Calculated properties

- Ni6InAs (space group P4/mmm): r²SCAN elongation of the equilibrium crystal habit 1, equilibrium morphology flatness 1.04, weighted surface energy γ̄ (Wulff shape) 1.60 J/m², energy of formation for a particle 5 nanometres in size 0.049 eV atom⁻¹, sphericity (Wulff construction) 0.93, relative area of the {001} form in the equilibrium morphology 4.5 %
- LaYAu3 (space group Cmcm): r²SCAN elongation of the equilibrium crystal habit 1.03, equilibrium morphology flatness 1.1, weighted surface energy γ̄ (Wulff shape) 0.98 J/m², energy of formation for a particle 5 nanometres in size -0.726 eV atom⁻¹, sphericity (Wulff construction) 0.94
- Sc3TiN4 (space group Cmmm): r²SCAN elongation of the equilibrium crystal habit 1.04, equilibrium morphology flatness 1, weighted surface energy γ̄ (Wulff shape) 1.37 J/m², energy of formation for a particle 5 nanometres in size -1.984 eV atom⁻¹, sphericity (Wulff construction) 0.81
- Ti10CoSnSb4 (space group I422): r²SCAN elongation of the equilibrium crystal habit 1, equilibrium morphology flatness 1.019, percentage of total facet area from the dominant form in the equilibrium morphology 31 %, weighted surface energy γ̄ (Wulff shape) 1.49 J/m², energy of formation for a particle 5 nanometres in size -0.305 eV atom⁻¹, sphericity (Wulff construction) 0.98
- Y5Ge2Sb2 (space group Cmce): r²SCAN elongation of the equilibrium crystal habit 1.02, equilibrium morphology flatness 1.322, percentage of total facet area from the dominant form in the equilibrium morphology 31 %, weighted surface energy γ̄ (Wulff shape) 0.99 J/m², energy of formation for a particle 5 nanometres in size -0.937 eV atom⁻¹, sphericity (Wulff construction) 0.93
- MgGeAs2 (space group I-42d): r2SCAN+rVV10 elongation of the equilibrium crystal habit 1, equilibrium morphology flatness 1.03, percentage of total facet area from the dominant form in the equilibrium morphology 44 %, weighted surface energy γ̄ (Wulff shape) 0.82 J/m², energy of formation for a particle 5 nanometres in size -0.187 eV atom⁻¹, sphericity (Wulff construction) 0.94
- La2ThO4Te (space group P4/mmm): r²SCAN elongation of the equilibrium crystal habit 1, equilibrium morphology flatness 1.37, weighted surface energy γ̄ (Wulff shape) 0.741 J/m², energy of formation for a particle 5 nanometres in size -3.498 eV atom⁻¹, sphericity (Wulff construction) 0.86
- η-Hf3N2 (space group R-3m): r²SCAN elongation of the equilibrium crystal habit 1.12, equilibrium morphology flatness 1, percentage of total facet area from the dominant form in the equilibrium morphology 91 %, weighted surface energy γ̄ (Wulff shape) 1.871 J/m², energy of formation for a particle 5 nanometres in size -1.376 eV atom⁻¹, sphericity (Wulff construction) 0.84
- MnP-type ZrTe: r2SCAN+rVV10 elongation of the equilibrium crystal habit 1.08, equilibrium morphology flatness 1.01, percentage of total facet area from the dominant form in the equilibrium morphology 46 %, weighted surface energy γ̄ (Wulff shape) 1.022 J/m², energy of formation for a particle 5 nanometres in size -0.837 eV atom⁻¹, sphericity (Wulff construction) 0.92
- MnFe5Al6 (space group Cmmm): r²SCAN elongation of the equilibrium crystal habit 1.093, equilibrium morphology flatness 1.01, weighted surface energy γ̄ (Wulff shape) 1.72 J/m², energy of formation for a particle 5 nanometres in size -0.082 eV atom⁻¹, sphericity (Wulff construction) 0.90
- Sr3RhSn3 (space group C2/m): r2SCAN+rVV10 elongation of the equilibrium crystal habit 1.12, equilibrium morphology flatness 1.271, percentage of total facet area from the dominant form in the equilibrium morphology 34 %, weighted surface energy γ̄ (Wulff shape) 0.73 J/m², energy of formation for a particle 5 nanometres in size -0.561 eV atom⁻¹, sphericity (Wulff construction) 0.90
- KLiTe (space group P4/nmm): r2SCAN+rVV10 elongation of the equilibrium crystal habit 1, equilibrium morphology flatness 1.746, percentage of total facet area from the dominant form in the equilibrium morphology 36 %, weighted surface energy γ̄ (Wulff shape) 0.34 J/m², energy of formation for a particle 5 nanometres in size -1.175 eV atom⁻¹, sphericity (Wulff construction) 0.89